Computed values

r2SCAN, from the optical spectrum gives LiRu$_7$N [No. 44] (wavelength: 633, thickness: 10) a plasma energy of the free electrons of 5.03 eV.

r2SCAN+rVV10, from the optical spectrum predicts that Sr$_3$La$_2$Ge$_2$S$_4$ [No. 166] has a plasma energy of the free electrons of 2.57 eV.